{"compound": "gaseous CF2CFCF2", "system": "name: pentafluoroallyl radical", "method": "binary-encounter-Bethe (BEB) theory on Hartree-Fock orbitals with an ωB97M-V threshold", "remark": "not checked against measurements", "total electron-impact ionization cross section at 70 eV [Å²]": 8.17, "total electron-impact ionization cross section at 100 eV [Å²]": 8.90, "total electron-impact ionization cross section at 200 eV [Å²]": 8.29, "total electron-impact ionization cross section at 500 eV [Å²]": 5.54, "total electron-impact ionization cross section at 1000 eV [Å²]": 3.55}